DFT results

Compound & Space group & Theory & Computed min. direct gap (incl. SOC) [eV] \\
\hline
yttrium tantalum oxide (Y$_{11}$Ta$_5$O$_{28}$) & #6 & r2SCAN & 1.23 \\